Calculated properties

Q: What does PBEsol on HSE06 geometries give for Li$_{\mathrm{Al}}$–S$_{\mathrm{N}}$ in w-aluminum nitride (charge 0, spin 1/2, about Cs symmetry, nucleus: Al with 4 N at 1.87 to 1.90 Å, 1.9 Å from the atom with the most spin, mean of 2 alike)?
A: The quadrupole coupling eQVzz/h of ²⁷Al is 5.01 MHz and the net spin on the atom (in its Voronoi cell) is 0.000 electrons.